wurtzite AlN (P63mc), C on N's site next to Ga on Al's site, in its lowest form at each charge; hybrid DFT (HSE06) (remark: its two charges lie on unlike sites or axes; not checked against measurements); thermodynamic transition level ε(0/-1) relative to the valence band maximum at a hydrostatic volumetric strain of -1.5%: 1.665 eV; thermodynamic transition level ε(0/-1) relative to the valence band maximum at a hydrostatic volumetric strain of +1.5%: 1.640 eV; ε(0/-1) − E$_{VBM}$ at -2% biaxial (001) strain: 1.831 eV; ε(0/-1) − E$_{VBM}$ at +2% biaxial (001) strain: 1.517 eV; ε(0/-1) − E$_{VBM}$ for the lowest-energy orientation under [100] uniaxial stress at -1% strain: 1.688 eV; ε(0/-1) − E$_{VBM}$ for the lowest-energy orientation under [100] uniaxial stress at +1% strain: 1.633 eV